DFT results

KSc2AsS2 (space group P-3m1) | r²SCAN+rVV10 | average volume per atom: 22.0 Å^3/atom
Ta3Ru12Ga10Ge (space group Amm2) | r2SCAN | average volume per atom: 14.1 Å^3/atom
Ti12O23 (space group C2/m) | r2SCAN | average volume per atom: 11.3 Å^3/atom
LaTa2W2O11ClF (space group P2_1/m) | r²SCAN+D4 | average volume per atom: 15.2 Å^3/atom
Ni3RhPt2 (space group Cmmm) | r2SCAN | average volume per atom: 12.9 Å^3/atom
CaLaGe3 (space group Cmcm) | PBEsol | average volume per atom: 23.6 Å^3/atom
Al2SnS4 (space group Fddd) | r²SCAN+rVV10 | average volume per atom: 22.2 Å^3/atom
Mn2Co8Ru10B (space group R-3m) | r2SCAN | average volume per atom: 12.5 Å^3/atom